Computed values

Formula & Symmetry & Method & Absorption of a small sphere in water (400 to 700 nm) [μm²/μm³] & Absorption of a small sphere in water (700 to 1350 nm) [μm²/μm³] \\
\hline
Rh4Pt5Cu & P4/mmm, tetragonal & r2SCAN meta-GGA & 9.4 & 1.8 \\
Sc4RhPd2Au & R-3m, rhombohedral & r2SCAN meta-GGA & 29 & 6.6 \\
Ti6PtSn & Pm-3 & r2SCAN meta-GGA & 17 & 3.3 \\
WMo5 & Cmmm & r2SCAN meta-GGA & 9.0 & 4.8 \\
ScNbP & Pnma, orthorhombic & r2SCAN meta-GGA & 13 & 4.3 \\
Y8GeTe4Se3 & R-3m, rhombohedral & r2SCAN+rVV10 & 21 & 14 \\
CrFe4Rh5 & P4/mmm, tetragonal & r2SCAN meta-GGA & 9.5 & 4.0 \\
Ti3MoPt & Cmcm & r2SCAN meta-GGA & 9.4 & 2.9 \\